DFT results

formula, space group, theory, remark, result
Ba2ZrSnO6, P4/mmm, the Wannier-Mott model (on r2SCAN's masses and permittivity), by the Wannier-Mott model, calculated binding energy of the exciton that the optical gap counts 0.16 eV
2H-CuAlO₂, P6₃/mmc, PBE, -, energy of formation -2.04 eV per atom
orthorhombic Ni₃O₄, Cmmm, r2SCANh, -, net moment 0.00 μB per atom
orthorhombic CaP₂N₄, Ama2, r²SCAN, -, density 3.25 g/cm³; cohesive energy 5.04 eV/atom